According to ωB97X-D3(BJ), gaseous MgF(NH2)⁻ (doublet, anion of: amidofluoromagnesium) has a Hirshfeld charge of the magnesium atom of -0.02 e, a Hirshfeld charge of the fluorine atom of -0.50 e, a Hirshfeld group charge q(NH2) of the amido ligand of -0.47 e, a spin population (Hirshfeld) of the magnesium atom of 0.91, a spin population (Hirshfeld) of the fluorine atom of 0.03 and a Hirshfeld spin population on the NH2 ligand of 0.07.

According to PBE0-D3(BJ)//ωB97X-D3(BJ), the dissociation of an isolated RuH2(CO)2 molecule into RuH(CO)2 and H⁻ upon capture of a free electron (remark: not checked against measurements) has a thermodynamic threshold energy at 0 K of 2.23 eV.

According to ωB97M-V//ωB97X-D3(BJ), the dissociation of ZrF(OH)3 into Zr(OH)3 and F in the gas phase (remark: not checked against measurements) has a BDE(0 K) of 6.69 eV.

At the r2SCAN + a Boltzmann size-effect model level, AlB2-type magnesium diboride ((10-11) top surface, current along [-12-10], single crystal with fully diffuse surfaces) (remark: not checked against measurements; its bulk resistivity comes from a calculation that missed its lab check) shows a thin-film resistivity at 295 K and 5 nm thickness of 15.3 micro-ohm cm, a thin-film resistivity at 295 K and 10 nm thickness of 11.3 micro-ohm cm and a thin-film resistivity at 295 K and 20 nm thickness of 8.89 micro-ohm cm.